First-principles data

r2SCAN+rVV10 run on shorted FeCAP made of (001)-oriented Pca21 Hf0.5Zr0.5O2 and Mo(110) electrodes, film of 8 cation layers, cation-ordered alloy, lattice-matched bcc Mo, sharp interfaces and one domain, cubic fluorite as the P = 0 reference, first metal plane of the top electrode made of W, P up, toward the top interface (remark: not checked against measurements) finished: normal component of the electric field within the film (negative if directed against the polarisation) = 2.4 MV/cm
r2SCAN+rVV10 run on orthorhombic (Pca2_1) HfO2(001) ferroelectric capacitor with Ti-terminated TiN(111) electrodes at zero bias, 8 cation planes thick, rock-salt TiN strained to fit the film, abrupt single-domain model, polarization counted from cubic fluorite, with 1/2 O removed and 1/2 F added for each outermost cation at its top interface, polarized away from the top interface (remark: not checked against measurements) finished: normal component of the electric field within the film (negative if directed against the polarisation) = -0.3 MV/cm
r2SCAN+rVV10 run on wurtzite-structured Zn0.67Mg0.33O(0001) thin film with nitrogen-terminated WN(0001) top and bottom electrodes shorted together, film thickness: 8 cation planes, alloy order: zigzag minority-cation chains, electrodes: NiAs-type WN strained to the film, interfaces: abrupt, single domain (remark: not checked against measurements; an electrode reconstructed; carriers spilled into the film in r2SCAN+rVV10, so barriers and fields reflect a pinned band edge, not the interface) finished: normal component of the electric field within the film (negative if directed against the polarisation) = -2.9 MV/cm